Calculated properties

PET-OMat-S (machine-learned potential) gives a neutral Ta-site vacancy (v_Ta) (next to 5 Ge, 8 Ta and 2 V) in tantalum vanadium germanide (Ta9VGe6) in Amm2 (32-atom cell, chemical potentials of the pure elements) an E_f of 1.74 eV.
PET-OMat-S+D3(BJ) (machine-learned potential) gives gallium aluminum sulfide (GaAlS3) in Cmc21 a volume of 19.3 Å³ per atom.